Calculated properties

diamond cubic Si, Sb–vacancy pair (Sb_{Si}–V_{Si}), charge -2, spin 1/2, about D3d symmetry, nucleus: Si with 4 Si at 2.34 to 2.37 Å, 2.34 Å from the atom with the most spin, mean of 12 alike
functional: PBEsol on HSE06 geometries
remark: probably depends on the cell's size; sensitive to the k-mesh
spin-up minus spin-down electron count in the atom's Voronoi cell: 0.005 electrons